{"formula": "Cd2HgSe2Te", "sg": "#8", "xc": "HSE06 hybrid DFT", "separation of the closest pair of atoms [angstrom]": 2.660}
{"formula": "Y3AuZn2Al3", "sg": "#189", "xc": "r2SCAN meta-GGA", "unit-cell parameter a [angstrom]": 7.033, "unit cell dimension c [angstrom]": 4.263, "density [g/cm³]": 6.141, "nearest-neighbor distance averaged over all atoms [angstrom]": 2.804, "mean bond length at the Al site for 12-fold coordination [angstrom]": 3.043}